First-principles data

At the RPBE level, a neutral Hg vacancy in A15 Ti3Hg in Pm-3n (32-atom cell) shows a density of states within about 0.4 eV of the Fermi level of 1.254 states/eV per atom.
At the GGA-PBEsol level, LiPd<sub>4</sub>AgAl<sub>2</sub> in R-3m shows a density of states within about 0.4 eV of the Fermi level of 0.367 states/eV per atom.